Simulation summary

r2SCAN+rVV10//rev-vdW-DF2 predicts that the surface reaction AlCl3* → AlCl2* + Cl* over NiAl(110) (Al/Ni termination) at an iPr-amd coverage of 1.2 per nm² (1.64 nm² cell, iPr-amd: N,N'-diisopropylacetamidinate) (remark: the same calculation in rev-vdW-DF2 missed its lab check on clean surfaces' barriers; the barrier may be too high, as the path starts above the reactants' lowest state; the clean surface's cell may differ in width) has a transition-state energy relative to that on the clean surface, both referenced to the gas phase of 0.17 eV.

rev-vdW-DF2 gives cleavage of hydrogen from surface-bound HN(CH3)2, with N(CH3)2 and H both staying adsorbed, on Ni2Al3(10-11) terminated by aluminum (remark: not checked against measurements) a reaction energy E_rxn, non-interacting separate adsorbates of -0.65 eV.

binary-encounter-Bethe (BEB) theory on G0W0 levels//ωB97X-D3(BJ) gives gaseous SnMe3(CH2Ph) (name: (benzyl)trimethyltin) (remark: this method missed its lab check) a σ_max (total electron-impact ionization) of 31.5 Å².

rev-vdW-DF2 predicts that the reaction TiCpCl3* → Ti(cyclo[CCHCHCHCH])Cl3* + H* on Al-terminated γ-TiAl(110) precovered with 7.3 Cl per nm² (1.37 nm² cell) (remark: this method missed its lab check on clean surfaces' barriers; the surface itself rearranges; counts from the reactant's rearranged layer; the top may be too high, as its layer is in a higher form than the reactant's; the search may have missed a lower arrangement of the layer; may include a further rebuilding of the surface; the layer is metastable; any barrier to entering the layer is left out) has a transition-state level on the energy profile, with the gas-phase reactant as zero of 0.21 eV.